Computed values

hR24-WB3 (R-3m), dilute As dopant / r2SCAN / heat of solution of arsenic on the boron sublattice: 4.69 eV / heat of solution of arsenic on the boron sublattice at the solubility limit: 5.27 eV / volume change per As atom substituting for B: 11.5 Å^3 / As–vacancy binding energy for As on the B site: 3.27 eV
FeB-type HfB (Pnma), dilute As dopant / r2SCAN / heat of solution of arsenic on the boron sublattice: -1.15 eV / heat of solution of arsenic on the boron sublattice at the solubility limit: 1.73 eV / volume change per As atom substituting for B: 9.1 Å^3